Computed values

Rh(111) with adsorbed W(CO)₆ and no other surface species or termination layer (coverage 1.01 × 10¹⁴ cm⁻², molecular state) was studied in r2SCAN+rVV10 (remark: at best metastable, as a reacted form is lower in r2SCAN+rVV10), where its shortest nonbonded distance from adsorbate O to surface Rh equals 2.79 Å.